Calculated properties

(11-20)-oriented ZnInPS surface (space group #160), 8.0 Å film
functional: GGA-PBEsol
surface energy: 0.53 J/m2

Sb<sub>2</sub>Te<sub>3</sub> (space group #164)
functional: SCAN+rVV10
formation energy: -0.09 eV/atom
experiment: Sb2Te3 (R-3m): formation enthalpy -13.9 kcal/mol (298 K, EMF)